{"formula": "monoclinic InSe", "sg": "C2/m", "case": "free-standing 2D crystal, 1 layer", "xc": "PBE+D3(BJ)", "electron effective mass m* [m_e]": 0.33}
{"formula": "monoclinic ScBiSb2Se3Te3", "sg": "Pm", "xc": "GGA-PBE", "remark": "doubtful", "electron effective mass m* [m_e]": 0.40}
{"formula": "monoclinic Sc2BiSbSe4Te2", "sg": "Cm", "xc": "LAK", "remark": "doubtful", "electron effective mass m* [m_e]": 0.68}
{"formula": "monoclinic In2GeSiO7", "sg": "Cm", "xc": "GGA-PBE", "electron effective mass m* [m_e]": 0.29}